Q: What does r2SCAN give for trigonal Hf₃₆Ni [P3̄m1] (treated as non-magnetic)?
A: The volume is 22.2 Å³ per atom.

Q: What does the study of a defect (r²SCAN+rVV10, against HSE06's band edges) give for a sodium substitutional on mercury in monoclinic HgCd₂S₃ [Cc]?
A: The defect's formation energy in mid-gap, under the growth that favours it is 0.69 eV.

Task: estimate the r²SCAN+U result for weberite-type Ag₂NiAlF₇.
Answer: density 5.26 g/cm³ and energy above competing phases 1 meV/atom

Task: estimate the RPBE result for orthorhombic Fe₅Co₆Al(123) [Immm].
Answer: surface energy 2.10 J/m²